Computed values

Ca₃RhGa₃Ge₂(101̄0) slab (P6̄2m, no. 189), 17.8 Å thick; DFT-PBEsol; work function: 3.0 eV
CuSiAsS(112̄0) slab (R3m, no. 160), 7.5 Å thick; HISS; electron affinity: 4.6 eV
V₄MoIr₅(110) slab (P4/mmm, no. 123), 5.8 Å thick; DFT (r2SCAN); work function: 4.9 eV
Y6RuGa2 (P-62m), (10-10) surface, 6.7 Å film; DFT (r2SCAN); density of states within about 0.2 eV of the Fermi level: 1.193 states/eV per atom
Mn₂Fe(100) slab (C2/m, no. 12), 4.3 Å thick; HISS (remark: doubtful); work function: 4.2 eV
InTaO4 (C2/m), (001) surface, 6.6 Å film; N12; ionization energy: 7.9 eV
AgAu2InSb2 (P-4m2), Li substituting for Ag, 1 in 4; DFT-PBEsol; substitution energy: -1.5 eV
InSn₂ (I4/mmm, no. 139); DFT (r2SCAN) (remark: doubtful); mean Fermi velocity: 11.22 10⁵ m/s
CuAsO4 (I41md); SevenNet-l3i5+D3(BJ) (machine-learned potential); volume: 10 Å³/atom
CaPd₄Al₆ (P6̄m2, no. 187), Ni-for-Pd substitution (Ni_Pd) (9-fold site), 1 of 12 replaced; hybrid DFT (HSE06) (remark: doubtful: it includes the strain energy of another functional's geometry); substitution energy: 0.5 eV
Ti₂Pd₂Sn(101̄1) slab (R3̄m, no. 166), 11.1 Å thick; PBEsol+DMFT; largest lasting moment of a d shell in the paramagnet: 0.941 μB; largest instantaneous moment of a d shell: 1.844 μB; mass enhancement of the quasiparticles: 1.671
TiMo (Pmmn, no. 59), neutral Mo-site vacancy (V_Mo) (8-fold site), supercell of 32 atoms; DFT-PBEsol; density of states within about 0.4 eV of the Fermi level: 1.047 states/eV per atom